DFT results

| Compound | System | Theory | Remark | Ru 3d5/2 BE shift from the substrate signal [eV] |
|---|---|---|---|---|
| bare RuAl(110) | surface Ru atom (bonded to H, 6 Al and 4 Ru, and to C of the adsorbate; 0.1 Å above the adsorbate-free surface's top heavy atom) beside intact adsorbed C2H4, coverage 1.00 per nm² | RPBE ΔSCF on r2SCAN+rVV10 geometries | its lab check passed, but had no case like this | 0.03 |